{"compound": "amorphous In-Ga-Zn-O (In:Ga:Zn = 1:3:2)", "system": "O atom (bonded to 2 In and 1 Ga; 2.60 Å from the defect) at interstitial H (charge -1; as H on metal; nearest metals Zn at 1.7 Å, In at 1.8 Å, Ga at 2.8 Å, In at 3.2 Å and Zn at 3.2 Å)", "method": "LAK on r2SCAN geometries", "remark": "such values missed their lab check; a learned potential made the glass; the structure isn't a minimum in HSE06; usually not the lowest form at this charge", "oxygen-17 quadrupolar coupling C_Q [MHz]": 4.00}
{"compound": "InGaZnO4 (amorphous, quench rate = 270 K/ps)", "system": "O atom (bonded to 1 Ga and 2 Zn; to 1 In, 1 Ga and 1 Zn without the defect; 3.63 Å from the defect) at interstitial H (charge -1; as a hydroxyl; nearest metals Zn at 2.5 Å, Ga at 2.8 Å, In at 2.9 Å, Zn at 3.0 Å and Ga at 3.1 Å)", "method": "LAK on r2SCAN geometries", "remark": "such values missed their lab check; a learned potential made the glass; metals trap two of the electrons, and in HSE06 such forms are almost never as stable as charge +1; includes a lasting rearrangement of the glass; the sign means little, as η is near 1", "oxygen-17 quadrupolar coupling C_Q [MHz]": -4.61}
{"compound": "amorphous In-Ga-Zn-O (In:Ga:Zn = 3:2:1)", "system": "O atom (bonded to 1 In, 1 Ga and 1 Zn; 2.84 Å from the defect) at an O vacancy holding two H (charge 0; as two H on metals; the missing O was bonded to 2 In and 1 Zn; nearest metals In at 2.0 Å, Zn at 2.3 Å, In at 2.4 Å, Ga at 2.8 Å and Ga at 3.4 Å)", "method": "r²SCAN", "remark": "such values missed their lab check; a learned potential made the glass", "oxygen-17 quadrupolar coupling C_Q [MHz]": 4.32, "asymmetry parameter η of the electric field gradient tensor": 0.56}
{"compound": "non-crystalline Ga-Zn oxide of metal composition Ga:Zn = 1:2", "system": "O atom (bonded to 1 Ga and 3 Zn at 1.84 to 2.45 Å), pristine, quenched model 2", "method": "LAK on r2SCAN geometries", "remark": "such values missed their lab check; a learned potential made the glass", "oxygen-17 quadrupolar coupling C_Q [MHz]": -3.76}
{"compound": "non-crystalline In-Ga oxide of metal composition In:Ga = 1:1", "system": "O atom (bonded to 2 In and 1 Ga; 3.46 Å from the defect) at interstitial H (charge -1; as H on metal; nearest metals In at 1.7 Å, In at 2.0 Å, Ga at 3.2 Å, Ga at 3.5 Å and In at 3.5 Å)", "method": "LAK on r2SCAN geometries", "remark": "such values missed their lab check; a learned potential made the glass; usually not the lowest form at this charge; includes a lasting rearrangement of the glass", "oxygen-17 quadrupolar coupling C_Q [MHz]": 4.66}
{"compound": "amorphous In-Ga-Zn oxide (In:Ga:Zn = 3:1:1)", "system": "O atom (bonded to 2 In and 1 Ga; 3.27 Å from the defect) at interstitial H (charge -1; as a hydroxyl; nearest metals Ga at 2.5 Å, In at 2.7 Å, In at 3.0 Å, In at 3.0 Å and In at 3.3 Å)", "method": "LAK on r2SCAN geometries", "remark": "such values missed their lab check; a learned potential made the glass; it may ionize in a larger cell; metals trap two of the electrons, and in HSE06 such forms are almost never as stable as charge +1; includes a lasting rearrangement of the glass", "oxygen-17 quadrupolar coupling C_Q [MHz]": -3.12}
{"compound": "non-crystalline In-Zn oxide of metal composition In:Zn = 2:1", "system": "O atom (bonded to 1 In and 3 Zn; 3.33 Å from the defect) at an O vacancy holding one H (charge +1; as H on metal; the missing O was bonded to 3 In and 1 Zn; nearest metals Zn at 2.2 Å, In at 2.2 Å, In at 2.3 Å, In at 2.3 Å and Zn at 3.4 Å)", "method": "HSE06 on r2SCAN geometries", "remark": "such values missed their lab check; a learned potential made the glass", "oxygen-17 quadrupolar coupling C_Q [MHz]": -1.35}
{"compound": "amorphous In-Ga-Zn oxide (In:Ga:Zn = 3:1:2)", "system": "O atom (bonded to 4 In at 2.10 to 2.24 Å), defect-free, quenched sample 4", "method": "r²SCAN", "remark": "such values missed their lab check; a learned potential made the glass; the sign means little, as η is near 1", "oxygen-17 quadrupolar coupling C_Q [MHz]": -1.63, "asymmetry parameter η of the electric field gradient tensor": 0.93}
{"compound": "amorphous In-Ga-Zn-O (In:Ga:Zn = 1:3:6)", "system": "O atom (bonded to 1 Ga and 3 Zn; 3.52 Å from the defect) at an O vacancy holding one H (charge -1; as H on metal; the missing O was bonded to 1 In, 1 Ga and 2 Zn; nearest metals Ga at 1.9 Å, Zn at 2.0 Å, Zn at 2.3 Å, In at 2.9 Å and Zn at 3.5 Å)", "method": "HSE06 on r2SCAN geometries", "remark": "such values missed their lab check; a learned potential made the glass; it may ionize in a larger cell; metals trap two of the electrons, and in HSE06 such forms are almost never as stable as charge +1", "oxygen-17 quadrupolar coupling C_Q [MHz]": 3.36}
{"compound": "non-crystalline Ga-Zn oxide of metal composition Ga:Zn = 5:1", "system": "O atom (neighbours Ga at 1.86 Å (which has 5 O), Ga at 1.89 Å (5 O), Zn at 1.98 Å (5 O); 3.01 Å from the defect) at interstitial H (charge -1; as H on metal; nearest metals Ga at 1.6 Å, Ga at 2.4 Å, Ga at 2.9 Å, Ga at 3.0 Å and Zn at 3.1 Å)", "method": "HSE06 on r2SCAN geometries", "remark": "such values missed their lab check; a learned potential made the glass; usually not the lowest form at this charge", "oxygen-17 quadrupolar coupling C_Q [MHz]": -3.07, "asymmetry parameter η of the electric field gradient tensor": 0.70}
{"compound": "amorphous In-Ga-Zn oxide (In:Ga:Zn = 2:1:1)", "system": "O atom (bonded to 2 In, 1 Ga and 1 Zn at 2.02 to 2.34 Å), defect-free, quenched sample 6", "method": "LAK on r2SCAN geometries", "remark": "such values missed their lab check; a learned potential made the glass", "oxygen-17 quadrupolar coupling C_Q [MHz]": 2.39}
{"compound": "amorphous In-Ga-Zn-O (In:Ga:Zn = 5:1:6)", "system": "O atom (bonded to 1 Ga and 3 Zn at 1.86 to 2.27 Å), pristine, quenched model 1", "method": "r²SCAN", "remark": "such values missed their lab check; a learned potential made the glass", "oxygen-17 quadrupolar coupling C_Q [MHz]": 2.74, "asymmetry parameter η of the electric field gradient tensor": 0.49}
{"compound": "amorphous In-Ga-Zn-O (In:Ga:Zn = 2:1:3)", "system": "O atom (bonded to 1 In and 3 Zn; 3.55 Å from the defect) at interstitial H (charge +1; as a hydroxyl; nearest metals Zn at 2.3 Å, Zn at 2.4 Å, Ga at 2.5 Å, In at 2.9 Å and In at 2.9 Å)", "method": "LAK on r2SCAN geometries", "remark": "such values missed their lab check; a learned potential made the glass", "oxygen-17 quadrupolar coupling C_Q [MHz]": 1.35}
{"compound": "amorphous In-Ga-Zn-O (In:Ga:Zn = 5:1:3)", "system": "O atom (bonded to 3 In and 1 Ga; 3.13 Å from the defect) at an O vacancy (charge 0; the missing O was bonded to 3 In and 1 Zn; nearest metals In at 1.7 Å, In at 1.8 Å, In at 2.7 Å, Zn at 2.7 Å and In at 3.6 Å)", "method": "r²SCAN", "remark": "such values missed their lab check; a learned potential made the glass; the sign means little, as η is near 1", "oxygen-17 quadrupolar coupling C_Q [MHz]": 2.43, "asymmetry parameter η of the electric field gradient tensor": 0.96}
{"compound": "non-crystalline In-Ga oxide of metal composition In:Ga = 3:1", "system": "O atom (bonded to 1 In and 2 Ga; 2.99 Å from the defect) at an O vacancy (charge 0; the missing O was bonded to 2 In and 1 Ga; nearest metals Ga at 1.6 Å, In at 2.0 Å, In at 2.6 Å, In at 2.9 Å and In at 3.7 Å)", "method": "r²SCAN", "remark": "such values missed their lab check; a learned potential made the glass", "oxygen-17 quadrupolar coupling C_Q [MHz]": 4.77, "asymmetry parameter η of the electric field gradient tensor": 0.64}
{"compound": "non-crystalline In-Zn oxide of metal composition In:Zn = 1:5", "system": "O atom (bonded to 1 In and 4 Zn at 1.97 to 2.29 Å), pristine, quenched model 2", "method": "LAK on r2SCAN geometries", "remark": "such values missed their lab check; a learned potential made the glass", "oxygen-17 quadrupolar coupling C_Q [MHz]": -1.61}